Computed values

compound; system; theory; remark; energy barrier for the surface reaction from the adsorbed initial state [eV]
the reaction CH3C* → CH2C* + H* on Rh(100); -; r2SCAN+rVV10//rev-vdW-DF2; the same calculation in rev-vdW-DF2 missed its lab check; 0.65
reaction Ru(C6H6)(tmm)* → Ru(tmm)* + C6H6* on Ru(0001) precovered with 7.5 NH per nm²; 1.59 nm² cell, tmm: trimethylenemethane; rev-vdW-DF2; "this method missed its lab check on clean surfaces' barriers; the layer has a lower arrangement that the search missed; the path may rise further; only an estimate, as no saddle converged"; 1.04
CH2C(a) → CHC(a) + H(a) on the Ir(100) facet; -; optB88-vdW//rev-vdW-DF2; the same calculation in rev-vdW-DF2 missed its lab check; 0.44
reaction MoH2(EtCp)2* → MoH(EtCp)2* + H* on Mo(110); -; r2SCAN+rVV10//rev-vdW-DF2; "the same calculation in rev-vdW-DF2 missed its lab check; an adsorbate's ring lies on the surface, and has nearly left its metal; it probably has a faster way to split"; 0.18